Simulation summary

| Formula | Case | Method | Remark | Defect formation energy at the boundary minus that of the same defect in bulk MgO [eV] |
|---|---|---|---|---|
| diffusion of the O vacancy along the Σ3 (112)[1-10] symmetric tilt grain boundary in rock-salt MgO | charge 0 | GGA-PBEsol | the same calculation in r2SCAN missed its lab check; not relaxed in its magnetic state | -0.78 |